formula, case, theory, remark, result
α-cristobalite SiO2(101) slab bearing 4.9 single silanols (≡Si-OH) per square nanometer of surface, "band of the O-H stretch of OH bonded to two Hf (one mode per cell) at the reacting site after the step Hf-O-H* + HfCl4 → Hf-O-HfCl3* + HCl (earlier: HfCl4 binds at O-H and loses Cl as HCl, then H2O replaces the grafted group's Cl with OH, releasing HCl (three times)), 1.6 nm² cell", rev-vdW-DF2, such values missed their lab check in r2SCAN+rVV10; the product may have lower forms, vibrational frequency in the harmonic approximation 3669 cm⁻¹
fully passivated Si(100)-2×1 with one OH on each dimer atom along one side of the row and one H on each along the other, "band of the O-H stretch of OH bonded to Si (4 modes per cell), 1.2 nm² cell", r²SCAN+rVV10, -, intensity-weighted mean harmonic frequency 3782 cm⁻¹; anharmonicity-corrected wavenumber (Morse model) 3593 cm⁻¹; harmonic wavenumber with deuterium substituted for hydrogen 2754 cm⁻¹
bare (0001) surface of β-Si3N4, "gain peak (mostly the N-C stretch of CH3 bonded to N) in the infrared difference spectrum (after less before, reacting groups only, field normal to the surface, 20 cm-1 line width) of the step Hf(NEtMe)4 → Hf(NEtMe)3* + NEtMe*, 1.5 nm² cell", r²SCAN+rVV10, such values missed their lab check in r2SCAN+rVV10; the product may have lower forms, vibrational frequency in the harmonic approximation 1036 cm⁻¹